HSE06 ΔSCF on r2SCAN+rVV10 geometries run on am-Al2O3 with a surface OH concentration of 7.2 per nm², surface Al atom (bonded to 5 O, and to N of the adsorbate; 1.9 Å below the adsorbate-free surface's top heavy atom) beside intact adsorbed pyridine, coverage 0.90 per nm² (remark: one small patch, and a learned potential made the glass; the surface is metastable, as it has a lower form) finished: Al 2p3/2 relative binding energy (substrate line set to zero) = 0.49 eV